DFT results

Compound; Symmetry; Case; Method; Remark; Work function [eV]
LaRhSiN; P4/nmm; (100) surface, 5.9 Å film; r2SCAN; -; 3.37
V3Ti; Cmcm; (010)-oriented surface, thickness t = 8.6 Å; PBEsol; -; 4.70
Os2SrO6; P-31m; (10-11)-oriented surface, thickness t = 10.2 Å; vdW-DF; -; 4.33
PdCu5; Cmmm; (100) surface, 7.3 Å film; EV93; -; 4.02
yttrium pentaphosphide (YP5); P21/m; (001)-oriented surface, thickness t = 15.5 Å; HSE12s; doubtful; 3.95
orthorhombic CoSe2; Pnnm; (010) surface, 17.2 Å film; LDA; -; 5.36
Al3Cu2Rh; P-3m1; (11-20)-oriented surface, thickness t = 6.3 Å; SOGGA; -; 4.76
RhAu4; -; (101) film, about 10 Å thick ({531} on the underlying cubic axes); BEEF-vdW; -; 5.48
In2AuPd8; C2/m; (001)-oriented surface, thickness t = 18.1 Å; PBEsol; -; 4.55
L12 Rh3Sc; -; (311)-oriented surface, thickness t = 7.0 Å; HISS; -; 4.05
Ag4Pd3; Immm; (100)-oriented surface, thickness t = 4.2 Å; HSE06; doubtful; 4.37
Pd4Au4Bi; -; (100) film, about 9 Å thick (on the ordered crystal's own axes), with Cu for the outermost Au; r2SCAN; -; 4.51
WPt4; I4/m; (110) surface, 8.8 Å film; PBEsol; -; 5.09
SmRbC2O6; C2/c; (001)-oriented surface, thickness t = 6.7 Å; PBEsol; -; 5.41
Ta2Zr3C5; -; (100)-oriented slab, parent-cubic {211} orientation, thickness of about 14 Å, with replacement of the outermost tantalum by molybdenum; r2SCAN; -; 4.70
ScNiSn; -; (100) film, about 10 Å thick, with In for the outermost Sn; PBEsol; -; 4.23